Computed values

1. monolayer MoTe2 on Ta(110): r2SCAN+rVV10 with HSE06 band edges (remark: this method failed a lab check: a barrier's change between two contacts, against spectra) n-type Schottky barrier height 0.674 eV, p-type Schottky barrier height 0.702 eV
2. cubic NbN(100)/cubic HfPdSn(100) junction: r2SCAN+rVV10 smallest cross-interface atomic separation 2.07 Å, interface dipole potential -0.99 eV
3. amorphous P0.7Ta0.3O2.5/3C-SiC interface: DFT-r2SCAN (remark: a learned potential made the glass; this method failed its lab check) insulator mass density ρ 3.356 g/cm³, ion-clamped dielectric constant of the insulator 2.504
4. β-(Al0.125Ga0.875)2O3/β-Ga2O3 heterojunction (substrate: β-Al0.5Ga1.5O3(010)): a dielectric-dependent hybrid with spin–orbit coupling (remark: this method failed a lab check: barrier for holes) valence band discontinuity ΔEv (positive if higher in β-(Al0.125Ga0.875)2O3) 0.023 eV
5. orthorhombic HfSi2(010) on a cubic Ge(100) substrate: r2SCAN+rVV10 with HSE06 band edges (remark: this method failed a lab check: a barrier's change between two metals on one substrate) n-type Schottky barrier height 0.59 eV, p-type Schottky barrier height 0.08 eV
6. TiRh3 on InAlP2(001): r2SCAN with HSE06 band edges (remark: this method failed its lab check) n-type Schottky barrier height 1.02 eV, p-type Schottky barrier height 1.21 eV
7. P42/mnm RuIn3(001) on Fm-3m ScN(100): r2SCAN+rVV10 with HSE06 band edges valence band discontinuity ΔEv (positive if higher in RuIn3) 0.70 eV, conduction band discontinuity ΔEc (positive if higher in RuIn3) 0.33 eV
8. perovskite GdGaO3(110)/ε-ZnO2H2(101) junction: r2SCAN+rVV10 work of separation 1.84 J m-2, smallest cross-interface atomic separation 1.90 Å, interface dipole potential 0.49 eV